Computed values

When the gas-phase dissociative electron attachment e⁻ + ZrCp(NMe2) → Zr(NMe2)⁻ + Cp is calculated with r2SCAN-D4//ωB97X-D3(BJ) (remark: not checked against measurements), the reaction threshold energy from thermochemistry at 0 K is 3.90 eV.